{"formula": "wurtzite GaN", "sg": "P63mc", "case": "Ni on Ga's site, charge 0, spin 3/2, about C3v symmetry, nucleus: Ga with 4 N at 1.94 to 1.95 Å, 3.18 Å from the atom with the most spin, mean of 6 alike", "xc": "PBEsol on HSE06 geometries", "nuclear quadrupole coupling constant (NQCC) of gallium-69 [MHz]": -1.85, "atomic spin population (Voronoi partitioning) [electrons]": 0.008}